Calculated properties

## laihunite (Fe3Si2O8)
PBE+U results
length of lattice vector a: 5.869 angstrom
b: 4.886 angstrom
lattice parameter c: 10.31 angstrom
angle between the a and c axes of the conventional cell: 91.00 degrees

## InP3O9 (indium metaphosphate) in Cc, under biaxial strain of -0.8% in the (001) plane
DFT-PBE results
length of lattice vector a: 13.70 angstrom
b: 6.640 angstrom
lattice parameter c: 9.872 angstrom
density: 3.261 g/cm³
average distance from each atom to its closest neighbor: 1.571 angstrom
shortest bond length from P to its first coordination sphere: 1.492 angstrom
expt.: unstrained InP3O9 (monoclinic, Cc): density 3.44 g/cm³ (calculated from lattice parameters)

## orthorhombic dinickel germanide
DFT-PBE results
length of lattice vector a: 5.157 angstrom
b: 3.835 angstrom
lattice parameter c: 7.270 angstrom
density: 8.779 g/cm³
average distance from each atom to its closest neighbor: 2.391 angstrom
shortest bond length from Ni to its first coordination sphere: 2.374 angstrom

## Ni4Cd3Ge3 in P2/m, at 20 GPa
DFT-PBEsol results
length of lattice vector a: 4.923 angstrom
b: 3.881 angstrom
lattice parameter c: 7.111 angstrom
density: 9.653 g/cm³
average distance from each atom to its closest neighbor: 2.352 angstrom
shortest bond length from Cd to its first coordination sphere: 2.469 angstrom

## CsAuBr2Cl in Cm, at 1.5 GPa
DFT-PBEsol results
length of lattice vector a: 10.47 angstrom
b: 10.56 angstrom
lattice parameter c: 7.501 angstrom
density: 5.870 g/cm³
average distance from each atom to its closest neighbor: 2.679 angstrom
shortest bond length from Cl to its first coordination sphere: 2.342 angstrom

## HfTi3 in Pmmm
DFT-PBE results
length of lattice vector a: 3.015 angstrom
b: 4.087 angstrom
lattice parameter c: 6.075 angstrom
density: 7.145 g/cm³
average distance from each atom to its closest neighbor: 2.888 angstrom

## InAl5P2As4 in Pmm2
DFT-PBEsol results
length of lattice vector a: 4.011 angstrom
b: 4.019 angstrom
lattice parameter c: 17.03 angstrom
density: 3.698 g/cm³
average distance from each atom to its closest neighbor: 2.438 angstrom
shortest bond length from In to its first coordination sphere: 2.529 angstrom

## TaWCrC in P-3m1, uniaxial [0001] strain of -1.2%
DFT (LDA) results
length of lattice vector a: 2.983 angstrom
lattice parameter c: 12.96 angstrom
density: 14.25 g/cm³
average distance from each atom to its closest neighbor: 2.247 angstrom
shortest bond length from Cr to its first coordination sphere: 2.579 angstrom
maximum first-shell bond length around chromium: 2.983 angstrom